AlBrLa (R-3m, no. 166); HSE06; calculated band gap: 0.00 eV
AuSe2Y (Pmn21, no. 31); HSE06; calculated band gap: 1.83 eV
C4H10Cl3N2O2U (P-1, no. 2); r²SCAN+rVV10; calculated band gap: 1.44 eV
Cl6HgLi2Zn (R3, no. 146); HSE06; calculated band gap: 3.57 eV